First-principles data

The (11-26) surface of Zr2WRe3 (space group R-3) was studied in r2SCAN, where its work function Φ equals 3.99 eV.